Benchmark for FeBr3 (R-3)

Lattice constant a. Calculations give 6.48 Å with rVV10, 6.394 Å with rev-vdW-DF2 and 6.415 Å with r2SCAN+rVV10. Measurements give 6.42 Å (α-TiCl3 type, X-ray diffraction).

Lattice constant c. Calculations give 17.86 Å with rVV10, 18.25 Å with r2SCAN+rVV10 and 17.79 Å with rev-vdW-DF2. Experiment gives 18.4 Å (α-TiCl3 type, X-ray diffraction).

Cohesive energy. Calculations give 2.71 eV/atom with PBE and 3.02 eV/atom with r2SCAN+rVV10. In the lab it is 2.64 eV per atom (heats of formation).